First-principles data

GW (G0W0@PBEsol) gives ordered CsAl0.5Ga0.5S2 in C2, #5 (-2.4% (001) biaxial strain) a calculated lowest direct band-gap energy E_dir of 5.057 eV.
HSE06@PBE gives HfGeO4 (hafnium germanate) in P-4m2, #115 a calculated lowest direct band-gap energy E_dir of 2.403 eV.
DFT (PBEsol) gives Si2GeSn in P-4m2 a calculated lowest direct band-gap energy E_dir of 0.191 eV.
DFT (PBE) gives alpha-LiAlO2 in R-3m (+2.4% uniaxial strain along [1-100]) a calculated lowest direct band-gap energy E_dir of 5.962 eV.